gallium niobate [I-4] / DFT-PBEsol (remark: without LO-TO splitting) / highest-frequency Γ mode without LO–TO splitting 1012 cm⁻¹
MoFr₂OI₅ [I4mm], -4.5% uniaxial strain along [110], other dimensions held / DFT-HSE06 (remark: not the ground state; without LO-TO splitting) / highest-frequency Γ mode without LO–TO splitting 1024 cm⁻¹
Cd₃MgSeTe₃ [Pmm2] / DFT-PBEsol (remark: without LO-TO splitting) / highest-frequency Γ mode without LO–TO splitting 264 cm⁻¹
BiSrPO₆ [P312], on the lattice of BaBiPO6 / DFT-PBEsol (remark: without LO-TO splitting) / highest-frequency Γ mode without LO–TO splitting 662 cm⁻¹